Crystal & Space group & Case & Theory & Remark & Result \\
\hline
bcc elemental iron & Im-3m & substitutional iridium & RPBE & this method missed its lab check & isotropic elastic dipole (positive for lattice expansion) 7.4 eV \\
[WO$_2$(C$_3$H$_3$O$_4$)$_2$(OH)]⁻ anion in water & - & distorted octahedral, singlet, ligand bound by 3 carboxyl O, protonated at carboxyl O ×2; ligand, in any protonation state: malonate & ωB97M-V/SMD//B3LYP-D4 with no outer waters & - & minimum Wiberg bond order between W and a carboxyl O of the ligand 0.21; largest Wiberg index of the W–O bonds to carboxyl donor atoms 0.52; minimum W=O Wiberg bond order 1.64; WBI_max(W=O) 1.66; tungsten–hydroxo Wiberg bond order (WBO) 0.86 \\
solid Y(ptac)3(bipy) & - & molecular crystal, space group P-1, 2 formula units per primitive cell, hypothetical packing copied from the Er analogue & rev-vdW-DF2 & - & average Y–O bond length 2.324 angstrom; average Y–N bond length 2.538 angstrom; closest intermolecular O···H contact 2.45 angstrom; closest intermolecular F···H contact 2.43 angstrom; closest intermolecular C···H contact 2.74 angstrom; closest intermolecular Y···C contact 4.17 angstrom \\
Al–N(CH$_3$)$_2$ bond cleavage, Al(N(CH$_3$)$_2$)* → Al* + N(CH$_3$)$_2$*, on Al/Ru-terminated RuAl (110) & - & - & rev-vdW-DF2 & - & d(Al–N) at the transition state for the bond being cleaved 2.34 angstrom; magnitude of the TS imaginary frequency with the slab atoms held fixed 196 1/cm; total net Bader charge of the adsorbed species in the TS geometry 0.41 e; ΔZPE‡ (forward) -0.04 eV \\
reaction Ru(cymene)(tmm)* → Ru(tmm)* + cymene* on Ru(0001) precovered with 3.8 NH per nm² & - & 1.59 nm² cell, cymene: p-cymene, tmm: trimethylenemethane & rev-vdW-DF2 & this method missed its lab check on clean surfaces' barriers; the path may rise further; only an estimate, as no saddle converged & activation energy (E$_a$) relative to the adsorbed reactant state 1.22 eV \\
fluorinated monoclinic ZrO2(-111), with 18.0 F per nm² & - & reaction Zr* + 4 F* + 2 Hdmae(g) → Zr vacancy + ZrF2(dmae)2(g) + 2 HF(g) (dmae = 2-dimethylaminoethoxide) at a top Zr atom (originally bonded to 6 F; already out on the surface, 6.4 Å from its lattice site), in a rebuilt form of the surface, 1.33 nm² cell & rev-vdW-DF2//r²SCAN+rVV10 & r2SCAN+rVV10 missed its lab check on which materials etch; the surface has many rebuilt forms, and lower ones may exist; the surface is metastable, as it has a lower form & ΔE$_{overall}$ per atom removed 1.88 eV \\
Ge-substituted Hf$_{0.75}$Zr$_{0.25}$O$_2$ with the tetragonal P42/nmc structure and an Ge cation fraction of 3.12% & - & stress-free, Hf$_{23}$Zr$_8$GeO$_{64}$ SQS supercell, one configuration & DFT-LDA & not checked against measurements & calculated band gap (counting any defect levels) 4.24 eV \\
Zn at the coincidence interface of Cu(111) with O-terminated α-quartz SiO2(0001) & - & one solute atom per 0.66 nm², matched at 4:1 surface cells, rotated by 0°, SiO2 strained by 2.8% and 2.8% & DFT (r2SCAN) & this method missed its lab check; an idealized interface, with no sites tried inside the SiO2; the conductor would break within itself first; the bare oxygen-rich face may have a lower form & Rice-Wang ΔW$_{sep}$ per solute, solute retained on the cleaved Cu surface (< 0 embrittling) 0.04 eV; ΔW$_{sep}$ per unit area, solute staying with the Cu slab on separation 0.01 J/m^2 \\
Y,Mo-codoped polar orthorhombic Hf$_{0.5}$Zr$_{0.5}$O$_2$ (Pca2₁) with 12.5% Y and 6.25% Mo on the cation sites & - & at zero stress, single quasirandom Hf$_{13}$Zr$_{13}$Y$_4$Mo$_2$O$_{64}$ supercell without domain walls, tensor axes: 1 long axis, 3 along P (P = 0 in fluorite) & DFT (r2SCAN) & not checked against measurements & elastic constant C$_{11}$ 277 GPa; elastic constant C$_{22}$ 353 GPa; elastic constant C$_{33}$ 353 GPa; elastic constant C$_{23}$ 114 GPa; elastic constant C$_{13}$ 79 GPa; elastic constant C$_{12}$ 106 GPa \\
intermediate of the gas-phase protolysis HfI4 + (CH3)2NNH2 → Hf(CH3N(CH3)NH)I3 + HI & - & spin singlet, having only the reactant's H-N and the product's Hf-N among the reacting bonds & ωB97X-D3(BJ) & - & separation of the hydrogen and iodine atoms between which the reaction forms a bond 2.11 angstrom; H-I Mayer bond order (bond formed by the reaction) 0.54 \\
nickel disilicide & Fm-3m & cobalt diffusion by exchange with a vacancy, replacing nickel, with a nickel-site vacancy as its partner & DFT (r2SCAN) & - & Bader charge of Co in the lowest-energy configuration -1.01 e; Co magnetic moment in the lowest-energy configuration 0 μB; ground-state relaxation volume -9.3 Å³; d$_{min}$(Co-Si) in the lowest-energy configuration 2.31 angstrom \\
H interstitial near the interface of pseudomorphic Al$_{0.25}$Ga$_{0.75}$As with GaAs(001) & - & 0.1 Å inside GaAs from interface 1, neighbours 1 As + 1 Ga (charge +1) and 1 Ga (charge -1) & hybrid DFT (HSE06) & one site in one model; a metastable level; this method missed its lab check & E$_T$,vert(+1→0) − E$_V$(GaAs) 1.44 eV; energy gained by relaxing the defect in charge state 0 from the geometry of charge state +1 0.22 eV; E$_T$,vert(0→+1) − E$_V$(GaAs) 0.87 eV; energy gained by relaxing the defect in charge state +1 from the geometry of charge state 0 0.35 eV; mass-weighted distortion ΔQ (+1/0) 2.8 amu^½ Å \\
uncovered (100) face of Si$_{0.5}$Ge$_{0.5}$, reconstructed into asymmetric dimers with primitive (2×2) periodicity & - & surface Si atom (bonded to Si and 2 Ge, and to N of the adsorbate; 0.6 Å below the adsorbate-free surface's top heavy atom) beside intact adsorbed aniline, adsorbed at an areal density of 0.82/nm² & r²SCAN+rVV10 & one random arrangement of the alloy & bonded Si–Si distance 2.34 angstrom; minimum Si–Ge bond length 2.40 angstrom; d$_{max}$(Si–Ge) 2.51 angstrom; surface–adsorbate Si–N bond length 1.98 angstrom \\
Ga DB (Sb_2O back-bonded) near Al$_2$O$_3$/GaSb(001) with Ga termination & - & GaSb side, 0.0 Å from interface 1, i.e. the upper (001) face of GaSb with cation termination meeting Al$_2$O$_3$ & hybrid DFT (HSE06) & one site in one model; this method failed its lab check on Si and SiC & effective U for charge state 0 -0.16 eV \\
Zr–O cleavage reaction Zr(OSiH$_3$)$_2$(OH)–OSiH$_3$ + HF + H$_3$O⁺ in water (zirconium silicate cluster model) & - & 3 further explicit waters, etchant at 1 mol/L, its parts already together, a second alternative to the lowest path found, a path on which the metal first binds the new group & r²SCAN-D4/SMD//B3LYP-D4 & this method missed its lab check; the vibrations don't confirm a saddle; the metal has fewer neighbors than in many solids, so may react far more easily than its film; the metal may hold too few waters; ωB97M-V's barriers on metals are below measured ones; forms with a further bridge, which can be much lower, were left out & activation free energy at 25 °C (largest rise from the reactants or any earlier minimum) 45.2 kJ/mol \\
bare Si(100), with buckled dimers (p(2×2)) & - & surface Si atom (bonded to 3 Si, and to Si of the adsorbate; 0.4 Å below the adsorbate-free surface's top heavy atom) beside reacted SiH2(NHtBu)2 (split into C8H21N2Si (on Si) and H (on Si)), coverage 0.42 per nm² & r²SCAN ΔSCF on r²SCAN+rVV10 geometries & its lab check passed, but had no case like this; other products may be lower & Si 2p3/2 binding energy (referenced to the vacuum level of the adsorbate-free surface, calibrated to one measured line) 104.36 eV; Si 2p3/2 chemical shift referenced to the substrate's own Si 2p3/2 line 0.11 eV; Si 2p3/2 CLS in the initial-state approximation, relative to the substrate peak 0.01 eV; final-state component of the Si 2p3/2 CLS (referenced to the substrate line) 0.10 eV \\
single-layer MoS$_2$ & - & one impact of a neutral 25 eV Ne atom, 0° incidence along the surface normal, b = 1.44 Å and b = 1.89 Å for two top-layer S atoms, T$_s$ = 0 K & PBEsol molecular dynamics & not checked against measurements; one trajectory, not a mean & kinetic energy of the transmitted Ne 3.17 eV; share of its energy that the transmitted Ne keeps 12.7 % \\
second transition state in the aqueous cleavage of the Si-Si bond of Si(SiH$_3$)F$_2$-SiH$_3$ (a cluster model of silicon) by water & - & 2 further explicit waters, in pure water, associative path; at this point: Si-Si breaks and 2 H transfers & ωB97M-V/SMD//B3LYP-D4 & - & Wiberg index of the scissile Si–Si bond to the leaving group 0.14; q$_{IAO}$(central Si) 1.58 e; charge of the departing Si atom in the intrinsic atomic orbital basis -0.26 e \\
Al$_2$Ti & Cmmm & randomly distributed substitutional Ti on Al sites, 6.2 defects per 100 total sites or 9% of Al sites, initial moments parallel, no phonons, isotropic average, spin-up and spin-down conductivities summed & LDA + Kubo-Greenwood on PBEsol geometries & spin mixing could raise it; relaxed without spin & residual (zero-temperature) resistivity 133 μΩ cm; ratio of residual resistivity ρ$_0$ to defect content 21 μΩ cm per % of sites \\
product complex of the gas-phase protolysis Mo(N(CH3)2)4 + CH3CH(CH3)OH → Mo(CH3CH(CH3)O)(N(CH3)2)3 + HN(CH3)2 & - & calculated as a singlet & PBE0-D3(BJ)//ωB97X-D3(BJ) & not checked against measurements & H − H(separated reactants) at 298 K -49.4 kJ/mol \\
CdTe (F-43m) with P on 3.12% of the Te sites (4.5×10²⁰ cm⁻³) & - & periodic array of neutral dopants, at the undoped r2SCAN+rVV10 lattice, no spin-orbit coupling & LAK on r²SCAN geometries & not checked against measurements & rigid-band Fermi energy measured downward from the valence band edge of the dopant-free host at matched hole density 0.126 eV; N(E$_F$) of the undoped host with rigid bands at the same hole concentration 5.5e+21 per eV per cm³ \\
Mo(110)-(2×1) with 0.5 ML of O in threefold hollow sites & - & Ti atom (bonded to 4 N, and to 2 O of the surface) of intact adsorbed Ti(NMe2)4, adsorbed at an areal density of 0.89/nm² & RPBE ΔSCF on r²SCAN+rVV10 geometries & not checked against measurements; at best metastable, as a reacted form is lower; less sure for a transition metal in a compound & core-level Ti 2p3/2 binding-energy shift (relative to Ti bonded to 4 N in gaseous Ti(NMe2)4, after adding the adsorbate-free surface's work function) -0.07 eV \\
amorphous In-Zn oxide (In:Zn = 1:5) & - & Zn atom (bonded to 4 O; 2.35 Å from the defect) (the higher in coupling of 2 such) at interstitial H (charge -1; as a hydroxyl; nearest metals Zn at 2.3 Å, Zn at 2.3 Å, Zn at 2.6 Å, In at 2.6 Å and In at 2.6 Å) & DFT (r2SCAN) & such values missed their lab check; a learned potential made the glass; metals trap two of the electrons, and in HSE06 such forms are almost never as stable as charge +1; the sign means little, as η is near 1 & QCC C_Q for Zn-67 20.1 MHz; EFG tensor asymmetry 0.97 \\
an extra N atom in amorphous Ta4N & - & in one cell, at the most stable site, with nearby atoms Ta 2.08, Ta 2.10, Ta 2.22, Ta 2.31, Ta 2.39, Ta 2.39 Å away & DFT (r2SCAN) & a learned potential made the glass & nitrogen vibrational wavenumber in the fixed host (lowest of three modes) 298 1/cm; second-highest of the three vibrational frequencies of N in the frozen host 436 1/cm; wavenumber of the highest of three localised nitrogen modes in a rigid host 638 1/cm \\